crystal	symmetry	system	method	remark	result
orthorhombic K₂LiP	Cmcm, #63	-	PET-MAD-S 1.6 (machine-learned potential)	without LO-TO splitting	highest phonon wavenumber at q = 0 (without LO–TO splitting) 525 cm^-1
L1₁-ordered PtCu	-	-0.8% biaxial strain parallel to (101̄0)	DFT (LDA)	-	electronic density of states near the Fermi level (within about 0.2 eV) 0.402 states/eV per atom; average Fermi velocity 7.747 10⁵ m/s; elastic strain energy 2.119 meV per atom; average in-plane stress (tensile positive) -3.186 GPa
tetragonal CSi₃	P4̄m2, #115	-	SCAN+rVV10	-	formation energy per atom 0.2 eV/atom
orthorhombic Pt₄Al₅Ge	Cmmm, #65	lattice fixed to that of Ru₄Al₅Ge	rMS-RPBEl	-	electronic density of states near the Fermi level (within about 0.2 eV) 0.252 states/eV per atom
tetragonal lutetium tantalate	I4₁/amd, #141	-	MACE-MPA-0+D3(BJ) (machine-learned potential)	-	elastic stiffness c11 251.3 GPa; elastic stiffness c12 105.4 GPa; elastic stiffness c13 91.44 GPa; elastic stiffness c33 264.5 GPa; elastic stiffness c44 -50.33 GPa
Si3Ge5O16	P1	at 6 GPa	DFT (r2SCAN)	-	me* 0.45 m0
cubic Pt₇Al	Fm3̄m, #225	+3% [111] uniaxial strain, lateral dimensions fixed	r2SCAN+SOC	-	elastic strain energy 14.76 meV per atom; stress along the uniaxial loading direction (positive for tension) 9.874 GPa
monoclinic ordered In₀.₄Ga₀.₆P₀.₈Sb₀.₂	Cm, #8	under uniaxial strain of -1.2% in the [010] direction	DFT (r2SCAN)	-	hole conductivity effective mass (directional harmonic mean) 0.168 m0; elastic strain energy 1.236 meV per atom; stress along the uniaxial loading direction (positive for tension) -1.338 GPa
monoclinic Co₂Pt₃Pd₂	C2/m, #12	FM ordering	DFT (PBEsol)	-	net magnetization 0.8 μB per atom
orthorhombic RhSbS	Pmn2₁, #31	-	BEEF-vdW	-	computed E_gap 0.0 eV
Mn3Ge	P63/mmc	+2.4% uniaxial strain along [1-100]	PBEsol+DMFT	-	largest screened d-shell local moment in the paramagnetic phase 1.652 μ_B; max. instantaneous d moment 2.483 μ_B
tetragonal Sr₃Sc₂O₆	I4/mmm, #139	[100]–[001] shear strain: +2.25%	DFT (r2SCAN)	-	me* 1.31 m0
CSe2	P42/mnm	-	r2SCAN+D3(BJ)	doubtful	me* 1.13 m0
monoclinic TaPt₂S₃Se₃	Cm, #8	-	r2SCAN+rVV10	-	lattice parameter a 13.03 Å; b 3.557 Å; c-axis lattice parameter 8.418 Å; mass density 8.007 g/cm3; average nearest-neighbor distance 2.428 Å; conventional-cell β 105.9 deg
monoclinic Pb₃Hg₃S₂Se₄	Cm, #8	-	SevenNet-l3i5 (machine-learned potential)	-	incompressibility 25 GPa
triclinic C₆H₅ClN₂	P1̄, #2	-	HSE06+D3(BJ)	doubtful: the cell isn't fully relaxed	formation energy per atom 0.0 eV/atom
cubic SrAlO₃	Pm3̄m, #221	lattice fixed to that of SrFeO₃	r2SCAN+SOC	-	electronic density of states near the Fermi level (within about 0.2 eV) 0.741 states/eV per atom
tetragonal Rh₂CoGe	I4/mmm, #139	-	DFT (PBEsol)	-	net magnetization 0.5 μB per atom
trigonal CdBe₇S₅Se₃	P3m1, #156	-	DD-r2SCANH	-	strong-absorption onset (α = 10 μm⁻¹) 5.539 eV; reflectivity at 589 nm 15.37 %; refractive index at a wavelength of 589 nm 2.290; absorption index k at 589 nm 0.000; refractive index at a wavelength of 193 nm 3.274; absorption index k at 193 nm 0.358
Mg3LaSc2	P4/mmm	-	hybrid DFT (HSE06)	-	formation energy per atom -0.1 eV/atom
trigonal CdHgZn₄Te₆	P3m1, #156	-	MACE-MPA-0+D3(BJ) (machine-learned potential)	-	elastic stiffness c44 13.08 GPa; VRH Poisson's ratio 0.347; longitudinal wave velocity of the polycrystalline aggregate 3.406 km/s; transverse wave speed cT in a polycrystalline solid 1.648 km/s; elastic Debye temperature θD 176.0 K
cubic RhPt₇	Fm3̄m, #225	-	DFT (r2SCAN)	-	volume 15 Å³/atom
hexagonal Hg₃S₂Se	P6₃mc, #186	+2% biaxial strain parallel to (0001)	MS0	-	volume 28 Å³/atom
monoclinic Li₇Mg₅Ni₄Ag₂	Cm, #8	-0.5% biaxial strain parallel to (001)	DFT (r2SCAN)	-	volume 15 Å³/atom